| crystal | symmetry | case | functional | compression modulus [GPa] |
|---|---|---|---|---|
| Hf2NbGe2 | P4/mbm, tetragonal | - | MACE-MPA-0 (machine-learned potential) | 153 |
| Zr4SnS7Se3 | P3m1, trigonal | - | PET-OMAD-S+D3(BJ) (machine-learned potential) | 47 |
| Au4Ga3Bi3 | P3m1, trigonal | on the lattice of Au4Ga3Sb3 | PBEsol | 111 |
| In4GeP2Te | I-42m, tetragonal | - | r2SCAN | 54 |
| Be4ZnS5 | I-4m2, tetragonal | - | PET-OMat-S+D3(BJ) (machine-learned potential) | 95 |
| Au2Ag6Bi | Immm, orthorhombic | - | PET-OMAD-S (machine-learned potential) | 104 |
| Sn3Pt2S7Se3 | P3m1 | - | PET-MAD-S 1.6+D3(BJ) (machine-learned potential) | 46 |
| CaLaAgSSe2 | Cmcm, orthorhombic | - | r2SCAN | 50 |
| CdHg3ZnTe5 | R3m | - | MACE-MPA-0+D3(BJ) (machine-learned potential) | 41 |
| Rb2MgCdF6 | Fm-3m, cubic | - | PET-MAD-S 1.6 (machine-learned potential) | 68 |
| MgLi2SnS4 | I-42m, tetragonal | - | MACE-MPA-0 (machine-learned potential) | 37 |
| Al2Si2O7 | Fd-3m, cubic | - | PET-OMat-S (machine-learned potential) | 254 |